DFT results

| compound | functional | remark | result |
|---|---|---|---|
| interstitial hydrogen in amorphous tin zinc oxide (Sn:Zn = 2:1) | HISS | a learned potential made the glass; not checked against measurements; some of its traps are shallow in r2SCAN, and may ionise in a larger cell | standard deviation of the ε(+1/-1) transition level across defect sites 0.39 eV; site-to-site variation (standard deviation) of the +1/-1 level, after any energetically favourable hop at each charge 0.35 eV |
| O vacancy capturing one H in amorphous In-Zn-O (In:Zn = 5:1) | DD-PBE0 | a learned potential made the glass; not checked against measurements; some of its traps are shallow in r2SCAN, and may ionise in a larger cell; leaves out sites that trap nothing; at some sites another trap is over 1 eV lower | standard deviation of the ε(+1/-1) transition level across defect sites 0.27 eV |
| an O vacancy in amorphous In-Sn oxide (In:Sn = 1:1) | HISS | a learned potential made the glass; not checked against measurements; some of its traps are shallow in r2SCAN, and may ionise in a larger cell | standard deviation of the ε(+2/0) transition level across defect sites 0.44 eV; site-to-site variation (standard deviation) of the +2/0 level, after any energetically favourable hop at each charge 0.30 eV; standard deviation among sites of the +2/0 charge transition level, both charge states confined to one site 0.30 eV |
| O vacancy capturing one H in amorphous In-W-O (In:W = 14:1) | DFT (r2SCAN) | a learned potential made the glass; not checked against measurements; the RPA puts such levels lower in energy; single trapped electrons weren't searched, and may be lower in hybrids; some of its traps are shallow in r2SCAN, and may ionise in a larger cell; leaves out sites that trap nothing; at some sites another trap is over 1 eV lower | standard deviation of the ε(+1/-1) transition level across defect sites 0.30 eV; site-to-site variation (standard deviation) of the +1/-1 level, after any energetically favourable hop at each charge 0.26 eV |
| interstitial hydrogen in amorphous aluminum tin zinc oxide (Al:Sn:Zn = 1:2:4) | HISS | a learned potential made the glass; not checked against measurements; some of its traps are shallow in r2SCAN, and may ionise in a larger cell | standard deviation of the ε(+1/-1) transition level across defect sites 0.31 eV; site-to-site variation (standard deviation) of the +1/-1 level, after any energetically favourable hop at each charge 0.35 eV |
| oxygen vacancy in amorphous In–Sn–O (In:Sn = 5:1) | DFT (r2SCAN) | a learned potential made the glass; not checked against measurements; the RPA puts such levels lower in energy; some of its traps are shallow in r2SCAN, and may ionise in a larger cell; leaves out sites that trap nothing; at some sites another trap is over 1 eV lower | standard deviation of the ε(+2/0) transition level across defect sites 0.45 eV; site-to-site variation (standard deviation) of the +2/0 level, after any energetically favourable hop at each charge 0.39 eV; standard deviation among sites of the +2/0 charge transition level, both charge states confined to one site 0.52 eV |
| F on O's site in amorphous Ga-Zn oxide (Ga:Zn = 1:2) | DFT (r2SCAN) | a learned potential made the glass; not checked against measurements; some of its traps are shallow in r2SCAN, and may ionise in a larger cell | standard deviation of the ε(+1/-1) transition level across defect sites 0.25 eV |